Ta2AlC (space group P6_3/mmc, No. 194), interstitial Au
functional: r2SCAN meta-GGA
Au site moment, m(Au): 0 Bohr magnetons
relaxation volume: 16.0 Å^3
minimum Au-Al distance: 2.31 Å
minimum Au-Ta distance: 2.85 Å